Calculated properties

pristine W(110), MoCl5 adsorbed on a full inhibitor layer of hexanethiol (bound by HexSH → C6H13S* + ½ H2; 6.1 per nm²), in-plane cell area 1.48 nm², pressure of the gas 10 Pa; transition-state theory on r2SCAN+rVV10 (remark: not checked against measurements; each molecule is taken to wait as the bound ion; the adsorbed precursor is ionized, so this holds only at about one per cell; with estimated vibrations); log10(equilibrium coverage) of the molecularly adsorbed species at 400 °C, as a fraction of sites and with reactions neglected: -3.3
cubic gallium monophosphide in No. 216, Li interstitial at the (111) intrinsic stacking fault, net charge +1 e; r2SCAN (VASP); lithium Bader net charge at the most energetically favourable site within the fault: 0.9 e; minimum Li–P separation for the most stable site within the fault: 2.517 angstrom; QTAIM charge of Li at a site remote from the fault: 0.9 e; smallest lithium–phosphorus separation well away from the fault: 2.397 angstrom